{"formula": "amorphous SiO2 with 4.1 F per nm²", "case": "reaction MoOCl4 → MoOCl3* + Cl* (opening one of the surface's Si-O bonds), 1.45 nm² cell, gas at 10 Pa", "xc": "transition-state theory on rev-vdW-DF2//r2SCAN+rVV10", "remark": "this method missed its lab check on sticking probabilities; a higher saddle may lie on the way; one patch of a glass that a learned potential made; the product can fall back, so it assumes a further step that takes 1 s; the product may have a lower form; the slab has a lower form; with estimated vibrations", "log10 of the site-normalized net reaction rate in s⁻¹ at 150 °C, with competing channels neglected": -10.2, "log10 of the site-normalized net reaction rate in s⁻¹ at 250 °C, with competing channels neglected": -10.8, "log10 of the site-normalized net reaction rate in s⁻¹ at 350 °C, with competing channels neglected": -11.3, "log10 of the site-normalized net reaction rate in s⁻¹ at 450 °C, with competing channels neglected": -11.6}
{"formula": "Cu(111) (clean surface)", "case": "reaction Ru(tmm)(CO)3 → Ru(tmm)(CO)2* + CO* (Ru(tmm)(CO)3 = tricarbonyl(trimethylenemethane)ruthenium) at a full inhibitor layer of HCOOH (bound by HCOOH → CHO2* + ½ H2; 6.7 per nm²), 1.48 nm² periodic slab model", "xc": "rev-vdW-DF2//r2SCAN+rVV10", "remark": "not checked against measurements; the inhibitors move aside, over an unknown barrier", "ΔE_r for forming the adsorbed products from the non-interacting reactants [eV]": 0.96}